According to LDA, cesium hexafluoroarsenate (R-3) (remark: doubtful) has a hole effective mass (harmonic mean over directions) of 7.779 m₀.
At the rev-vdW-DF2 level, antimony triiodide (P63) (uniaxial strain ε = -1.2% along [11-20]) shows a hole effective mass (harmonic mean over directions) of 3.706 m₀, an E(ε) − E(0) of 0.433 meV per atom and a uniaxial stress (+ tensile, − compressive) of -0.262 GPa.
At the PBE level, ordered Hf0.75Zr0.25O2 (Amm2) (biaxially strained by +0.75% in the (001) plane) (remark: doubtful) shows a hole effective mass (harmonic mean over directions) of 1.562 m₀.
According to PBEsol, AgMg2GaS4 (Pmn21) has a hole effective mass (harmonic mean over directions) of 0.862 m₀.
According to LDA, CaZn2P2 (P-3m1) (biaxially strained by +1% in the (0001) plane) has a hole effective mass (harmonic mean over directions) of 0.224 m₀, an E(ε) − E(0) of 2.078 meV per atom and an average of the two in-plane principal stresses (tension taken as positive) of 1.840 GPa.
At the PBE level, ordered Hf0.25Zr0.25Ti0.5O2 (C222) (biaxially strained by +3% in the (001) plane) (remark: doubtful) shows a hole effective mass (harmonic mean over directions) of 3.522 m₀.
At the LDA level, ZrMoO5 (I4mm) (remark: doubtful) shows a hole effective mass (harmonic mean over directions) of 1.474 m₀.
At the mBJ level, MgCd2Zn3O6 (Cm) (biaxially strained by +2.4% in the (100) plane) shows a hole effective mass (harmonic mean over directions) of 1.167 m₀.